Computed values

Q: What does r2SCAN give for ScTaB₄ (Immm)?
A: The E_f is -0.95 eV per atom.